Computed values

amorphous In-Ga oxide (In:Ga = 3:1), O atom (bonded to 4 In at 2.04 to 2.30 Å), defect-free, quenched sample 4 / LAK on r2SCAN geometries (remark: such values missed their lab check; a learned potential made the glass) / oxygen-17 quadrupolar coupling C_Q: -2.72 MHz
aluminum-doped HfO2 in the polar Pca2_1 phase, Al on 6.25% of cation sites with compensating V_O on 1.56% of O sites, ε = 0% (biaxial), (001) film, Hf30Al2O63 SQS supercell, uniform P reversal, oxygen moving across the cation planes via a Pbcm structure / LDA (remark: the same calculation in r2SCAN+rVV10 missed its lab check; real films switch at far lower fields) / ideal coercive field from the steepest point of the switching energy profile, forward: 20.5 MV/cm / ideal coercive field from the steepest point of the switching energy profile, backward: 16.8 MV/cm
gas-phase silylation Rh(CH2CHCHCH2)Cp + SiH4 → Rh(CH2CHCHCH2)(SiH3) + CpH / ωB97M-V//ωB97X-D3(BJ) (remark: not checked against measurements) / 298 K reaction enthalpy: 183.8 kJ/mol / reaction Gibbs energy ΔrG at 100 °C and 1 bar: 164.7 kJ/mol / reaction Gibbs energy ΔrG at 200 °C and 1 bar: 159.4 kJ/mol / reaction Gibbs energy ΔrG at 300 °C and 1 bar: 154.0 kJ/mol / reaction Gibbs energy ΔrG at 400 °C and 1 bar: 148.5 kJ/mol
reaction (MeCp)* → cyclo[C(CH2)CHCHCHCH]* + H* on Ir(111) / RPBE//rev-vdW-DF2 / Ea from the adsorbed reactant: 0.66 eV
bare Cu(111) surface, reaction [C6H6N]* + Ru(EtCp)2 → EtCp* + [C6H6N]Ru(EtCp) (Ru(EtCp)2 = bis(ethylcyclopentadienyl)ruthenium) at a full inhibitor layer of aniline (bound by aniline → C6H6N* + ½ H2; 5.4 per nm²), 10 Pa gas pressure, 1.48 nm² cell / transition-state theory on r2SCAN+rVV10 (remark: not checked against measurements; a surface atom is drawn up, over an unknown barrier; from a constrained structure, not a true saddle; the final products' energy is unknown; with estimated vibrations) / log10 of the net rate per site in s⁻¹ at 150 °C, ignoring competing reactions: -34.0 / log10 of the net rate per site in s⁻¹ at 250 °C, ignoring competing reactions: -27.6 / log10 of the net rate per site in s⁻¹ at 350 °C, ignoring competing reactions: -23.2
gas-phase reaction [Ba(OEt)2]2 → 2 Ba(OEt)2 / ωB97M-V//PBE0-D3(BJ) (remark: not checked against measurements) / ΔH_diss at 298 K: 212.9 kJ/mol / Gibbs free energy of reaction at 298 K and 1 bar: 150 kJ/mol / Gibbs free energy of reaction at 500 K and 1 bar: 105 kJ/mol / Gibbs free energy of reaction at 700 K and 1 bar: 60 kJ/mol
clean C54 TiSi2(001) surface, surface Ti atom (bonded to H and 7 Si, and to C and Ga of the adsorbate; level with the adsorbate-free surface's top heavy atom) beside reacted GaMe3 (split into C2H6Ga (on Si and Ti) and CH3 (on Si and Ti)), adsorption density 0.64 nm⁻² / RPBE ΔSCF on r2SCAN+rVV10 geometries (remark: its lab check passed, but had no case like this; the thin slab distorts; the surface is metastable, as it has a lower form; its calibration, in a metal, may not carry over; other products may be lower) / Ti 2p3/2 binding energy (referenced to the Fermi level, calibrated to one measured line): 453.85 eV
amorphous 4:2:3 indium-gallium-zinc oxide, O atom (bonded to 3 In; 3.46 Å from the defect) at interstitial H (charge +1; as a hydroxyl; nearest metals Zn at 2.3 Å, Zn at 2.4 Å, In at 2.7 Å, In at 2.8 Å and Ga at 2.9 Å) / r2SCAN (remark: such values missed their lab check; a learned potential made the glass; the structure isn't a minimum in HSE06; includes a lasting rearrangement of the glass) / oxygen-17 quadrupolar coupling C_Q: 6.44 MHz / electric field gradient asymmetry parameter: 0.12